Simulation summary

GeSiO4 (Cmmm) / revTPSS (remark: doubtful: it includes the strain energy of another functional's geometry) / total energy with respect to the P-421m-ordered phase: 4.314 meV per atom
MgNb2O6 (Cmmm) / DFT-LDA (remark: doubtful: it includes the strain energy of another functional's geometry) / total energy with respect to the P-421m-ordered phase: 25.91 meV per atom